First-principles data

NbSiC2 in P3m1 | WC | DOS near EF (about ±0.4 eV): 0.320 states/eV per atom
NbVO4 in Cmmm | optB86b-vdW (remark: not the ground state; doubtful) | DOS near EF (about ±0.4 eV): 0.676 states/eV per atom